Simulation summary

Task: estimate the rev-vdW-DF2 result for Ge₄SSe₂Te [Pm] ([010] axis strained by -2.25%, remaining dimensions unchanged).
Answer: computed minimum direct energy gap 0.647 eV

Q: What does DFT-LDA give for MgHgCl4 [P-4m2]?
A: The computed minimum direct energy gap is 2.122 eV.

Q: What does GGA-PBE give for ordered Si₀.₅Ge₀.₅ [R3m]?
A: The computed minimum direct energy gap is 0.527 eV.

Task: estimate the HSE06@PBE result for PbGeS₂ [Pmc2₁].
Answer: computed minimum direct energy gap 1.782 eV